Crystal	Case	Method	Remark	Result
NiSi(111) slab with one C atom substituted at the Ni site 1.7 Å below its Ni/Si-terminated surface	b < a < c setting, C relaxes off-site	RPBE on rescaled rev-vdW-DF2 geometries	the same calculation in rev-vdW-DF2 missed its lab check on pure metals	C-for-Ni replacement energy (reservoirs: gaseous CH4 minus 2 H2, ferromagnetic bulk Ni) 3.83 eV; segregation energy relative to the equivalent site 4.0 Å below the surface (negative if this site is favored) -0.54 eV
C in place of one Si atom in the top plane of the Ru/Si-terminated CsCl-type RuSi(110) surface	carbon relaxes away from the ideal site	RPBE on rescaled rev-vdW-DF2 geometries	the same calculation in rev-vdW-DF2 missed its lab check on pure metals	substitution energy E_subst with CH4 gas minus 2 H2 as the C source and solid Si as the Si sink 4.37 eV; segregation energy relative to the equivalent site 4.2 Å below the surface (negative if this site is favored) 0.06 eV
Pd(100) with one Pd atom 3.9 Å below the surface replaced by Si	-	rev-vdW-DF2	this method missed its lab check on pure metals	energy to replace one palladium atom with silicon using the elemental solids as reservoirs -1.99 eV
Ti5Si3(0001) slab with one N atom substituted at the Si site 5.1 Å below its Si/Ti-terminated surface	-	rev-vdW-DF2	this method missed its lab check on pure metals	substitutional impurity formation energy (μ_N set by gaseous NH3 minus 3/2 H2, μ_Si by bulk solid Si) 1.64 eV
substitutional O at the Ni site 0.2 Å below the Al/Ni-terminated NiAl(110) surface	oxygen relaxes away from the ideal site	RPBE on rescaled rev-vdW-DF2 geometries	the same calculation in rev-vdW-DF2 missed its lab check on pure metals; metastable, as the impurity lies lower away from the site	substitutional incorporation energy of O from H2O gas, with H2 released and the displaced Ni placed in ferromagnetic solid Ni 0.75 eV; segregation energy relative to the equivalent site 4.2 Å below the surface (negative if this site is favored) -0.96 eV
Ge in place of one Ni atom in the top plane of the ferromagnetic Ni(100) surface	-	RPBE on rescaled rev-vdW-DF2 geometries	the same calculation in rev-vdW-DF2 missed its lab check on pure metals	reaction energy for substituting Ge for Ni, consuming solid Ge and forming ferromagnetic solid Ni -1.48 eV; segregation energy relative to the equivalent site 5.2 Å below the surface (negative if this site is favored) -0.69 eV
W in place of one Ru atom in the top plane of the Al/Ru-terminated RuAl(110) surface	-	r²SCAN+rVV10 on rescaled rev-vdW-DF2 geometries	the same calculation in rev-vdW-DF2 missed its lab check on pure metals; the slab may have a lower magnetic state	energy to replace one ruthenium atom with tungsten using the elemental solids as reservoirs 1.02 eV; segregation energy relative to the equivalent site 4.2 Å below the surface (negative if this site is favored) -0.31 eV
hafnium substituting for a single nickel atom 4.4 Å beneath the nickel-terminated (100) surface of delta-Ni2Si	b < a < c setting	r²SCAN+rVV10 on rescaled rev-vdW-DF2 geometries	the same calculation in rev-vdW-DF2 missed its lab check on pure metals; the clean slab may be magnetic	reaction energy for substituting Hf for Ni, consuming solid Hf and forming ferromagnetic solid Ni 0.67 eV